Relaxed structures from a DFT study of these cases:
- N on Si's site with added H near the interface of pseudomorphic Si0.75Ge0.25 on Si(001)
- N on Si's site near the interface of pseudomorphic Si0.75Ge0.25 on Si(001)

They can include metastable forms and reference structures, such as a clean host or a free molecule. Learned potentials proposed many of the starting structures, and made any amorphous part.

A periodic cell (Ge30HNSi209, charge +1, net moment 1 μB), relaxed in r2SCAN:
241
Lattice="12.174 0 0 0 12.174 0 0 0 32.9198" pbc="T T T"
Si 7.917 0.596 0.692
Si 11.566 1.85 0.696
Si 3.04 3.027 0.713
Si 6.683 4.283 0.694
Ge 10.345 5.472 0.718
Si 1.832 6.681 0.71
Si 5.473 7.922 0.709
Ge 9.123 9.132 0.717
Ge 0.63 10.306 0.694
Si 4.273 11.56 0.719
Ge 0.019 0.021 2.091
Si 3.666 1.21 2.084
Ge 7.315 2.439 2.089
Si 10.972 3.628 2.11
Si 2.412 4.846 2.063
Si 6.112 6.104 2.059
Si 9.757 7.306 2.123
Si 1.237 8.476 2.109
Si 4.867 9.732 2.092
Si 8.479 10.975 2.093
Ge 4.257 5.485 3.44
Si 7.921 6.7 3.443
Si 1.873 0.598 3.47
Si 5.478 1.786 3.467
Si 9.17 3.02 3.484
Si 0.611 4.266 3.461
Si 11.59 7.888 3.479
Si 3.05 9.125 3.468
Si 6.683 10.341 3.47
Ge 10.316 11.561 3.502
Si 3.623 7.306 4.842
Si 7.314 8.504 4.802
Si 10.988 9.703 4.833
Si 2.479 10.96 4.829
Si 6.098 12.164 4.848
Si 9.731 1.233 4.903
Ge 1.224 2.424 4.867
Ge 4.88 3.616 4.879
Ge 8.546 4.87 4.86
Si 0.016 6.068 4.857
Si 7.898 0.621 6.233
Si 1.836 6.666 6.226
Ge 5.492 7.867 6.205
Ge 9.162 9.061 6.215
Ge 0.637 10.352 6.23
Si 4.272 11.597 6.211
Si 11.556 1.811 6.271
Si 3.043 3.033 6.285
Si 6.721 4.236 6.264
Si 10.4 5.452 6.257
Si 0.022 0.015 7.645
Si 3.666 1.209 7.625
Si 7.317 2.424 7.626
Si 10.99 3.638 7.638
Si 2.444 4.86 7.625
Si 6.098 6.038 7.625
Si 9.762 7.233 7.639
Si 1.221 8.477 7.587
Ge 4.892 9.76 7.605
Ge 8.557 10.951 7.622
Si 1.849 0.617 9.006
Si 5.488 1.832 8.985
Si 9.161 3 8.981
Si 0.64 4.249 9.016
Si 4.28 5.424 8.986
Si 7.926 6.632 8.97
Ge 11.602 7.881 9.043
Ge 3.014 9.118 9.004
Si 6.721 10.327 9.003
Si 10.403 11.549 9.019
Si 8.55 4.828 10.323
Ge 6.131 0 10.373
Si 9.764 1.186 10.358
Si 1.271 2.444 10.383
Si 4.871 3.627 10.384
Si 0.096 6.039 10.442
Ge 3.659 7.233 10.41
Ge 7.345 8.476 10.388
Si 10.98 9.744 10.418
Si 2.384 10.959 10.373
Si 6.752 4.187 11.692
Ge 10.354 5.492 11.743
Ge 4.237 11.535 11.748
Si 7.977 0.592 11.76
Ge 11.601 1.781 11.758
Si 3.071 3.025 11.794
Si 5.477 7.876 11.789
Si 9.161 9.151 11.785
Si 0.626 10.327 11.788
Si 1.892 6.621 11.891
Si 6.374 6.091 12.994
Si 3.624 1.19 13.138
Si 7.355 2.411 13.102
Si 9.756 7.338 13.136
Si 1.262 8.505 13.144
Ge 10.938 3.638 13.188
Ge 4.893 9.699 13.203
Si 8.55 10.963 13.155
Si 0.03 12.128 13.181
Si 2.499 4.768 13.293
H 5.371 5.424 14.136
Ge 5.518 1.741 14.438
Si 1.852 0.57 14.533
Si 9.07 3.063 14.544
Si 7.981 6.725 14.549
Ge 11.577 7.948 14.532
Si 6.748 10.355 14.542
Si 10.364 11.561 14.525
Si 0.607 4.235 14.552
Si 3.033 9.082 14.562
Si 4.084 5.194 15.092
Ge 9.759 1.24 15.916
Ge 1.357 2.457 15.937
Si 8.31 4.829 15.9
Ge 12.109 6.048 15.95
Si 7.293 8.529 15.911
Si 10.941 9.777 15.931
Si 2.446 10.932 15.915
Si 6.109 12.15 15.913
Si 3.617 7.307 16.001
N 4.641 4.077 16.358
Si 6.299 4.294 17.175
Si 7.887 0.628 17.293
Si 11.62 1.869 17.312
Si 3.268 3.241 17.252
Si 10.184 5.445 17.288
Si 5.465 7.954 17.306
Si 9.111 9.147 17.28
Si 0.6 10.378 17.28
Si 4.266 11.59 17.263
Si 1.774 6.715 17.355
Si 7.169 2.494 18.548
Si 12.171 0.026 18.649
Si 3.701 1.299 18.577
Si 10.909 3.669 18.647
Si 9.697 7.314 18.641
Si 8.5 10.976 18.648
Si 2.412 4.899 18.691
Si 6.028 6.113 18.654
Si 1.183 8.566 18.668
Si 4.855 9.785 18.654
Si 9.036 3.078 19.939
Si 1.841 0.682 19.951
Si 5.464 1.84 20.022
Si 0.562 4.284 20.011
Si 4.225 5.527 20.047
Si 7.877 6.706 20.002
Si 11.527 7.93 20.005
Si 3.026 9.167 20.01
Si 6.682 10.37 20.017
Si 10.331 11.589 19.997
Si 9.679 1.251 21.324
Si 2.43 11.018 21.338
Si 6.074 0.018 21.379
Si 1.192 2.461 21.356
Si 4.846 3.677 21.372
Si 8.492 4.883 21.356
Si 12.151 6.115 21.37
Si 3.625 7.352 21.394
Si 7.276 8.535 21.368
Si 10.928 9.763 21.362
Si 7.897 0.625 22.731
Si 11.522 1.85 22.693
Si 3.017 3.068 22.725
Si 6.675 4.277 22.73
Si 10.322 5.491 22.719
Si 1.799 6.725 22.736
Si 5.46 7.939 22.743
Si 9.108 9.145 22.725
Si 0.596 10.386 22.7
Si 4.243 11.591 22.729
Si 12.141 0.026 24.066
Si 3.63 1.242 24.086
Si 7.288 2.451 24.09
Si 10.938 3.667 24.078
Si 2.415 4.893 24.089
Si 6.071 6.104 24.092
Si 9.72 7.318 24.083
Si 1.198 8.56 24.08
Si 4.852 9.766 24.094
Si 8.504 10.971 24.089
Si 1.798 0.629 25.435
Si 5.461 1.841 25.447
Si 9.117 3.055 25.447
Si 0.591 4.276 25.444
Si 4.245 5.493 25.449
Si 7.9 6.708 25.45
Si 11.549 7.934 25.441
Si 3.025 9.151 25.447
Si 10.333 11.579 25.446
Si 6.68 10.366 25.452
Si 6.071 0.016 26.811
Si 9.728 1.23 26.811
Si 1.203 2.451 26.807
Si 4.857 3.665 26.809
Si 8.51 4.879 26.809
Si 12.161 6.104 26.804
Si 3.638 7.321 26.805
Si 7.293 8.535 26.808
Si 10.943 9.753 26.809
Si 2.416 10.978 26.802
Si 7.9 0.619 28.17
Si 11.557 1.837 28.172
Si 3.034 3.053 28.169
Si 6.684 4.266 28.171
Si 10.338 5.486 28.167
Si 1.817 6.706 28.166
Si 5.468 7.92 28.164
Si 9.12 9.142 28.171
Si 0.599 10.358 28.167
Si 4.244 11.578 28.169
Si 12.172 0.009 29.53
Si 3.645 1.229 29.535
Si 7.293 2.44 29.535
Si 10.95 3.662 29.537
Si 2.429 4.88 29.528
Si 6.073 6.092 29.528
Si 9.727 7.309 29.526
Si 1.214 8.532 29.529
Si 4.863 9.745 29.521
Si 8.514 10.968 29.533
Si 1.824 0.611 30.896
Si 5.471 1.83 30.903
Si 9.122 3.043 30.894
Si 0.612 4.267 30.893
Si 4.253 5.482 30.898
Si 7.899 6.699 30.885
Si 11.559 7.911 30.88
Si 3.049 9.128 30.89
Si 6.686 10.353 30.889
Si 10.347 11.576 30.888
Si 8.495 4.869 32.242
Si 0.018 6.099 32.248
Si 7.275 8.518 32.244
Si 10.952 9.737 32.224
Si 2.473 10.961 32.244
Si 6.086 -0.001 32.261
Si 9.742 1.22 32.262
Si 1.219 2.439 32.257
Si 4.856 3.655 32.266
Si 3.65 7.306 32.267

A periodic cell (Ge30HNSi209, charge +1, net moment 1 μB), relaxed in r2SCAN:
241
Lattice="12.174 0 0 0 12.174 0 0 0 32.9198" pbc="T T T"
Si 7.917 0.596 0.695
Si 11.565 1.85 0.7
Si 3.039 3.028 0.715
Si 6.682 4.282 0.695
Ge 10.345 5.47 0.721
Si 1.831 6.682 0.712
Si 5.473 7.922 0.71
Ge 9.123 9.132 0.719
Ge 0.63 10.306 0.697
Si 4.272 11.561 0.721
Ge 0.017 0.021 2.096
Si 3.663 1.21 2.088
Ge 7.314 2.439 2.091
Si 10.97 3.626 2.115
Si 2.41 4.846 2.066
Si 6.111 6.104 2.06
Si 9.755 7.305 2.125
Si 1.235 8.476 2.113
Si 4.866 9.733 2.094
Si 8.48 10.973 2.096
Ge 4.256 5.485 3.442
Si 7.919 6.699 3.445
Si 1.87 0.6 3.476
Si 5.477 1.785 3.47
Si 9.167 3.016 3.49
Si 0.608 4.267 3.465
Si 11.588 7.885 3.483
Si 3.05 9.125 3.47
Si 6.683 10.339 3.472
Ge 10.316 11.558 3.508
Si 3.623 7.306 4.844
Si 7.311 8.501 4.805
Si 10.987 9.698 4.84
Si 2.479 10.96 4.831
Si 6.099 12.162 4.849
Si 9.726 1.227 4.91
Ge 1.218 2.427 4.874
Ge 4.879 3.616 4.881
Ge 8.542 4.868 4.864
Si 0.013 6.067 4.864
Si 7.895 0.611 6.244
Si 1.837 6.664 6.229
Ge 5.492 7.863 6.211
Ge 9.157 9.056 6.22
Ge 0.639 10.348 6.232
Si 4.276 11.593 6.212
Si 11.547 1.816 6.278
Si 3.043 3.033 6.287
Si 6.717 4.236 6.27
Si 10.394 5.451 6.264
Si 0.022 0.015 7.64
Si 3.673 1.208 7.622
Si 7.315 2.421 7.629
Si 2.447 4.861 7.629
Si 6.093 6.034 7.635
Si 9.75 7.229 7.647
Si 1.23 8.475 7.592
Ge 4.894 9.758 7.61
Ge 8.544 10.936 7.636
Si 10.972 3.64 7.652
Si 1.856 0.609 8.994
Si 5.49 1.832 8.988
Si 9.137 3.014 9.005
Si 0.636 4.249 9.01
Si 4.278 5.42 9.001
Si 7.917 6.631 8.987
Ge 11.6 7.882 9.033
Ge 3.027 9.106 9.015
Si 6.714 10.297 9.031
Si 10.4 11.552 9.01
Si 9.758 1.186 10.352
Si 1.286 2.439 10.362
Si 4.883 3.622 10.397
Si 8.497 4.831 10.364
Si 0.091 6.042 10.43
Ge 3.679 7.23 10.436
Ge 7.3 8.438 10.437
Si 10.98 9.749 10.402
Si 2.389 10.956 10.37
Ge 6.132 12.169 10.37
Ge 11.621 1.764 11.722
Ge 10.342 5.499 11.722
Ge 4.245 11.525 11.746
Si 7.979 0.587 11.76
Si 3.07 3.031 11.783
Si 6.701 4.237 11.771
Si 9.156 9.161 11.757
Si 0.626 10.321 11.775
Si 1.886 6.614 11.879
Si 5.482 7.767 11.891
Si 3.633 1.194 13.124
Si 7.352 2.417 13.084
Ge 11.005 3.644 13.129
Si 9.739 7.351 13.102
Si 1.261 8.503 13.134
Ge 4.888 9.673 13.19
Si 8.548 10.956 13.15
Si 0.035 12.124 13.166
Si 2.551 4.79 13.282
Si 6.055 5.919 13.312
Ge 5.526 1.741 14.433
Si 1.859 0.564 14.514
Si 9.148 3.011 14.466
Si 0.65 4.246 14.521
Si 7.925 6.759 14.466
Ge 11.561 7.953 14.509
Si 6.742 10.34 14.532
Si 10.368 11.556 14.512
Si 3.031 9.085 14.56
Si 4.305 5.265 14.893
Si 8.738 4.952 15.677
Ge 9.773 1.23 15.915
Ge 1.341 2.451 15.902
Ge 0.009 6.073 15.915
Si 3.638 7.278 15.942
Si 7.311 8.525 15.912
Si 10.951 9.779 15.922
Si 2.447 10.936 15.905
Si 6.103 12.141 15.896
N 4.614 4.096 16.315
H 7.248 4.532 16.26
Si 3.229 3.265 17.193
Si 7.881 0.625 17.269
Si 11.63 1.866 17.302
Si 6.069 4.244 17.322
Si 10.316 5.483 17.326
Si 1.822 6.741 17.335
Si 5.45 7.977 17.267
Si 9.122 9.163 17.271
Si 0.606 10.385 17.273
Si 4.262 11.603 17.256
Si 3.693 1.328 18.549
Si 0.002 0.029 18.645
Si 7.161 2.464 18.561
Si 9.711 7.341 18.642
Si 4.854 9.795 18.643
Si 8.504 10.986 18.643
Si 10.931 3.655 18.653
Si 2.407 4.908 18.668
Si 6.011 6.17 18.658
Si 1.193 8.573 18.655
Si 1.848 0.692 19.94
Si 9.036 3.089 19.933
Si 5.444 1.832 20.027
Si 0.575 4.287 20.014
Si 4.212 5.527 20.044
Si 7.889 6.707 19.994
Si 11.543 7.943 20.005
Si 3.029 9.175 20.003
Si 6.682 10.374 20.006
Si 10.334 11.597 19.993
Si 9.679 1.258 21.319
Si 2.435 11.026 21.331
Si 6.071 0.013 21.379
Si 1.2 2.462 21.356
Si 4.848 3.681 21.37
Si 8.493 4.888 21.355
Si 12.154 6.12 21.367
Si 3.622 7.36 21.39
Si 7.279 8.54 21.358
Si 10.933 9.772 21.36
Si 7.896 0.631 22.725
Si 11.524 1.857 22.689
Si 3.02 3.072 22.727
Si 6.676 4.281 22.729
Si 10.326 5.497 22.716
Si 1.8 6.729 22.736
Si 5.463 7.941 22.735
Si 9.111 9.149 22.719
Si 0.6 10.395 22.696
Si 4.241 11.592 22.73
Si 12.142 0.033 24.064
Si 3.633 1.245 24.087
Si 7.289 2.454 24.088
Si 10.939 3.672 24.076
Si 2.417 4.897 24.089
Si 6.072 6.109 24.089
Si 9.721 7.323 24.08
Si 1.199 8.567 24.077
Si 4.853 9.766 24.092
Si 8.505 10.976 24.084
Si 1.799 0.634 25.435
Si 5.463 1.844 25.448
Si 9.119 3.059 25.445
Si 0.591 4.28 25.444
Si 4.247 5.496 25.448
Si 7.902 6.712 25.448
Si 11.55 7.938 25.438
Si 3.027 9.153 25.446
Si 6.681 10.369 25.449
Si 10.333 11.582 25.443
Si 6.073 0.018 26.811
Si 9.728 1.233 26.809
Si 1.203 2.455 26.807
Si 4.858 3.669 26.808
Si 8.51 4.882 26.808
Si 12.161 6.109 26.803
Si 3.638 7.323 26.805
Si 7.294 8.538 26.807
Si 10.943 9.757 26.807
Si 2.417 10.981 26.801
Si 7.901 0.621 28.17
Si 11.557 1.84 28.172
Si 3.035 3.056 28.169
Si 6.685 4.269 28.171
Si 10.338 5.488 28.167
Si 1.817 6.709 28.167
Si 5.469 7.923 28.163
Si 9.12 9.144 28.171
Si 0.6 10.36 28.166
Si 4.245 11.58 28.168
Si 12.172 0.011 29.53
Si 3.645 1.231 29.535
Si 7.293 2.442 29.535
Si 10.95 3.664 29.537
Si 2.429 4.882 29.529
Si 6.073 6.095 29.529
Si 9.727 7.311 29.526
Si 1.214 8.534 29.529
Si 4.863 9.747 29.522
Si 8.514 10.97 29.534
Si 1.824 0.613 30.897
Si 5.471 1.831 30.904
Si 9.122 3.045 30.895
Si 0.612 4.268 30.894
Si 4.252 5.484 30.899
Si 7.899 6.701 30.886
Si 11.559 7.912 30.881
Si 3.049 9.13 30.891
Si 6.686 10.355 30.89
Si 10.347 11.577 30.889
Si 8.495 4.87 32.243
Si 7.275 8.519 32.245
Si 10.952 9.738 32.226
Si 2.472 10.962 32.246
Si 6.086 0 32.264
Si 9.742 1.221 32.264
Si 1.218 2.439 32.259
Si 4.856 3.656 32.267
Si 0.017 6.099 32.25
Si 3.649 7.307 32.269

A periodic cell (Ge30HNSi209, charge +2), relaxed in r2SCAN:
241
Lattice="12.174 0 0 0 12.174 0 0 0 32.9198" pbc="T T T"
Si 7.91 0.597 0.691
Si 11.558 1.851 0.696
Si 3.033 3.031 0.716
Si 6.675 4.284 0.693
Ge 10.338 5.471 0.719
Si 1.823 6.682 0.711
Si 5.463 7.924 0.709
Ge 9.117 9.132 0.716
Ge 0.624 10.307 0.695
Si 4.264 11.563 0.718
Ge -0.001 0.024 2.093
Si 3.646 1.212 2.086
Ge 7.296 2.44 2.088
Si 10.953 3.628 2.112
Si 2.393 4.849 2.067
Si 6.092 6.107 2.059
Si 9.737 7.307 2.124
Si 1.215 8.478 2.112
Si 4.843 9.737 2.093
Si 8.46 10.975 2.091
Ge 4.237 5.493 3.443
Si 7.897 6.704 3.442
Si 1.852 0.603 3.474
Si 5.458 1.79 3.467
Si 9.148 3.018 3.484
Si 0.589 4.269 3.466
Si 11.568 7.888 3.481
Si 3.025 9.131 3.472
Si 6.659 10.346 3.466
Ge 10.296 11.559 3.501
Si 3.593 7.315 4.847
Si 7.278 8.511 4.799
Si 10.954 9.703 4.837
Si 2.442 10.967 4.837
Si 6.069 12.168 4.847
Si 9.696 1.23 4.903
Ge 1.188 2.428 4.875
Ge 4.848 3.621 4.879
Ge 8.51 4.871 4.856
Si 12.158 6.071 4.863
Si 7.866 0.619 6.24
Si 1.803 6.677 6.23
Ge 5.462 7.877 6.212
Ge 9.118 9.072 6.211
Ge 0.596 10.358 6.237
Si 4.244 11.602 6.209
Si 11.513 1.814 6.274
Si 3.012 3.041 6.288
Si 6.687 4.243 6.264
Si 10.358 5.456 6.254
Si 3.628 1.214 7.622
Si 7.276 2.429 7.624
Si 10.925 3.641 7.638
Si 2.403 4.871 7.627
Si 6.055 6.044 7.628
Si 9.699 7.241 7.626
Si 1.188 8.49 7.596
Ge 4.861 9.776 7.613
Ge 8.506 10.951 7.639
Si 12.133 0.018 7.656
Si 1.804 0.612 8.988
Si 5.451 1.839 8.983
Si 9.096 3.022 9.001
Si 0.58 4.259 8.994
Si 4.238 5.436 8.992
Si 7.877 6.643 8.978
Ge 11.533 7.904 9.009
Ge 2.99 9.131 9.014
Si 6.681 10.321 9.038
Si 10.335 11.57 9.05
Si 1.201 2.438 10.339
Si 8.459 4.841 10.35
Ge 6.091 0.018 10.387
Si 9.673 1.216 10.396
Si 4.834 3.631 10.38
Si 0.003 6.063 10.391
Ge 3.641 7.255 10.424
Ge 7.27 8.457 10.425
Si 10.921 9.746 10.418
Si 2.349 10.977 10.381
Ge 11.554 1.784 11.743
Si 2.993 3.035 11.726
Si 6.658 4.261 11.744
Ge 10.286 5.511 11.729
Si 7.883 0.646 11.839
Si 1.794 6.656 11.798
Si 9.104 9.157 11.79
Si 0.584 10.317 11.77
Ge 4.206 11.553 11.767
Si 5.455 7.808 11.869
Si 3.524 1.225 13.118
Si 2.398 4.817 13.142
Si 9.665 7.334 13.144
Si 1.221 8.502 13.131
Si 12.141 12.113 13.148
Si 7.25 2.514 13.18
Ge 10.9 3.653 13.154
Ge 4.859 9.697 13.199
Si 8.497 10.977 13.162
Si 6.034 5.958 13.255
Si 1.787 0.512 14.502
Ge 5.313 1.919 14.54
Si 0.59 4.237 14.496
Si 7.871 6.724 14.54
Ge 11.531 7.936 14.51
Si 10.327 11.551 14.517
Si 9.067 3.086 14.554
Si 4.186 5.219 14.62
Si 3.028 9.017 14.555
Si 6.69 10.424 14.554
N 4.439 3.608 15.656
Ge 9.728 1.235 15.903
Ge 1.221 2.398 15.862
Si 8.551 4.931 15.911
Ge 0.031 6.069 15.915
Si 3.682 7.178 15.923
Si 7.296 8.571 15.905
Si 10.941 9.772 15.92
Si 2.441 10.889 15.892
Si 6.049 0.068 15.957
H 5.29 3.844 16.219
Si 3.172 3.112 17.027
Si 7.9 0.623 17.306
Si 11.577 1.835 17.306
Si 10.368 5.488 17.316
Si 1.862 6.716 17.309
Si 5.489 7.919 17.261
Si 9.127 9.147 17.274
Si 0.608 10.359 17.266
Si 4.246 11.548 17.268
Si 6.986 4.373 17.502
Si 3.725 1.3 18.519
Si 0.024 0.012 18.64
Si 2.531 4.858 18.555
Si 9.751 7.33 18.641
Si 1.228 8.547 18.639
Si 4.876 9.739 18.635
Si 8.526 10.966 18.647
Si 7.363 2.439 18.697
Si 10.983 3.661 18.655
Si 6.112 6.148 18.681
Si 1.882 0.678 19.93
Si 5.496 1.848 19.992
Si 0.69 4.253 19.953
Si 4.287 5.489 20.004
Si 7.961 6.726 20.037
Si 11.588 7.926 20.001
Si 3.056 9.149 19.999
Si 6.703 10.355 20.003
Si 10.368 11.574 20
Si 9.198 3.052 20.056
Si 1.251 2.448 21.349
Si 0.044 6.085 21.326
Si 2.469 11.01 21.32
Si 6.098 0.016 21.355
Si 9.775 1.21 21.389
Si 4.89 3.666 21.364
Si 8.544 4.883 21.38
Si 3.661 7.319 21.358
Si 7.317 8.55 21.384
Si 10.974 9.752 21.362
Si 7.927 0.618 22.723
Si 11.607 1.837 22.728
Si 3.066 3.059 22.725
Si 6.715 4.27 22.732
Si 10.395 5.485 22.714
Si 1.844 6.709 22.721
Si 5.49 7.922 22.726
Si 9.157 9.146 22.733
Si 0.64 10.385 22.696
Si 4.277 11.583 22.718
Si 0.023 0.012 24.088
Si 3.666 1.232 24.086
Si 7.319 2.443 24.089
Si 10.979 3.661 24.084
Si 2.447 4.885 24.084
Si 6.099 6.097 24.087
Si 9.765 7.311 24.077
Si 1.232 8.55 24.064
Si 4.877 9.754 24.08
Si 8.529 10.971 24.09
Si 5.493 1.834 25.448
Si 9.149 3.052 25.444
Si 0.627 4.274 25.45
Si 4.275 5.487 25.448
Si 7.935 6.7 25.439
Si 11.587 7.934 25.439
Si 3.055 9.143 25.441
Si 6.704 10.354 25.446
Si 10.363 11.578 25.444
Si 1.845 0.621 25.451
Si 6.09 0.007 26.809
Si 9.747 1.228 26.81
Si 1.226 2.447 26.812
Si 4.876 3.66 26.807
Si 8.53 4.876 26.807
Si 0.009 6.104 26.804
Si 3.657 7.316 26.802
Si 7.315 8.526 26.801
Si 10.963 9.752 26.806
Si 2.443 10.966 26.808
Si 7.917 0.615 28.168
Si 11.575 1.835 28.172
Si 3.055 3.051 28.172
Si 6.703 4.264 28.169
Si 10.356 5.486 28.166
Si 1.837 6.706 28.168
Si 5.488 7.915 28.161
Si 9.137 9.139 28.167
Si 0.618 10.357 28.167
Si 4.267 11.571 28.173
Si 0.005 0.008 29.53
Si 3.652 1.225 29.535
Si 7.3 2.438 29.534
Si 10.957 3.662 29.536
Si 2.438 4.879 29.529
Si 6.079 6.09 29.527
Si 9.734 7.309 29.526
Si 1.22 8.531 29.529
Si 4.874 9.739 29.523
Si 8.521 10.964 29.531
Si 1.829 0.612 30.896
Si 5.476 1.829 30.903
Si 9.127 3.043 30.892
Si 0.617 4.266 30.892
Si 4.258 5.482 30.899
Si 7.905 6.699 30.885
Si 11.566 7.911 30.881
Si 3.055 9.127 30.889
Si 6.693 10.351 30.889
Si 10.352 11.575 30.887
Si 8.489 4.869 32.241
Si 0.01 6.098 32.249
Si 7.268 8.518 32.245
Si 10.946 9.739 32.225
Si 2.466 10.962 32.243
Si 9.736 1.22 32.261
Si 1.214 2.44 32.259
Si 4.85 3.655 32.267
Si 3.642 7.306 32.268
Si 6.08 12.173 32.261
